Crystal & Case & Method & Remark & Energy change on ligand uptake [eV] \\
\hline
CuO (111) surface, no adsorbates & reaction CuCl2* + NH3(g) → CuCl2(NH3)* at a top Cu atom (originally bonded to 3 O), surface area of 1.39 nm² per cell & r2SCAN+rVV10 & not checked against measurements; a state may be metastable; r2SCAN+rVV10 distorts this crystal's cell & -0.35 \\